Computed values

* monoclinic HfO2, P-for-Hf substitution, net charge -1, off-centre P in the optimised geometry: DFT (PBEsol) distance from P to O (the 4th nearest O among the neighbors of P and of its starting site) 2.67 Å, stretching force constant between P and O (the 4th nearest O among the neighbors of P and of its starting site) -0.5 eV/Å², distance from P to O (the 5th nearest O among the neighbors of P and of its starting site) 2.70 Å, stretching force constant between P and O (the 5th nearest O among the neighbors of P and of its starting site) -0.4 eV/Å², distance from P to O (the 6th nearest O among the neighbors of P and of its starting site) 2.71 Å, stretching force constant between P and O (the 6th nearest O among the neighbors of P and of its starting site) -0.7 eV/Å²
* rutile SnO2, P-for-Sn substitution, charge state +1: DFT (PBEsol) distance from P to O (the 4 nearest O) 1.77 Å, stretching force constant between P and O (the 4 nearest O) 1.4 eV/Å², distance from P to O (the 5th to 6th nearest O) 1.82 Å, stretching force constant between P and O (the 5th to 6th nearest O) -1.2 eV/Å²